1. rhombohedral CrZnSbTe (space group R3m): r²SCAN crystallographic density Dx 6.02 g/cm^3, energy of cohesion 2.59 eV per atom, DOS(EF) 0.193 per eV per atom
2. monoclinic Fe₃O₂Br₅ (space group Cm): r²SCAN+U+rVV10 crystallographic density Dx 3.59 g/cm^3, energy relative to the most stable decomposition products 169 meV/atom
3. hexagonal Lu₃Ni₂CuGa₃ (space group P6̄2m), ISPIN = 1: r²SCAN crystallographic density Dx 9.99 g/cm^3, energy of cohesion 4.46 eV per atom, DOS(EF) 0.62 per eV per atom
4. monoclinic OsSbTe (space group P2₁/c): r²SCAN crystallographic density Dx 10.82 g/cm^3, energy of cohesion 4.44 eV per atom [experimental value: density = 10.96 g/cm³ (arsenopyrite type, 298 K, X-ray density)]
5. triclinic KLiP₂S₆ (space group P1): r²SCAN+rVV10 crystallographic density Dx 2.21 g/cm^3, energy relative to the most stable decomposition products 3 meV/atom, energy of cohesion 3.54 eV per atom
6. monoclinic MoO₂Br₂ (space group Cm): r²SCAN+rVV10 crystallographic density Dx 4.02 g/cm^3, energy of cohesion 4.34 eV per atom
7. K2AgAs (space group Cmcm): r²SCAN crystallographic density Dx 3.65 g/cm^3, energy relative to the most stable decomposition products -38 meV/atom, energy of cohesion 2.36 eV per atom
8. orthorhombic TaAu₂ (space group Immm): r²SCAN crystallographic density Dx 18.57 g/cm^3, energy of cohesion 4.99 eV per atom, DOS(EF) 0.33 per eV per atom